With LAK, we obtain for Sr2CaTi3O9 (P4/mmm) (3 GPa) (remark: doubtful) a hole mass (harmonic mean over directions) of 1.156 m_e. With r2SCAN+rVV10, we obtain for AlB3P4 (P-6m2) a hole mass (harmonic mean over directions) of 0.575 m_e. With r2SCAN, we obtain for InGaAlP3 (Cm) (under uniaxial strain of -4.5% in the [010] direction) a hole mass (harmonic mean over directions) of 0.288 m_e, an energy relative to the unstrained cell of 18.74 meV/atom and a uniaxial stress, positive in tension of -6.103 GPa. With PBE, we obtain for ordered Sc0.875In0.125N (P2/m) (biaxial ε∥ = +3%, (001) plane) (remark: doubtful: the gap is so narrow that the bands may be inverted) a hole mass (harmonic mean over directions) of 0.416 m_e.